formula, symmetry, case, method, "N–Si separation averaged over 3 neighbours of the defect's nitrogen atom (64-site supercell, single-k-point sampling) [Å]", "S–Si separation averaged over 3 neighbours of the defect's sulfur atom (64-site supercell, single-k-point sampling) [Å]", net spin magnetic moment [μ_B]
diamond cubic Si, Fd-3m, "N on Si's site next to S on Si's site, charge +1, C3v symmetry", r2SCAN meta-GGA, 1.841, 2.313, 0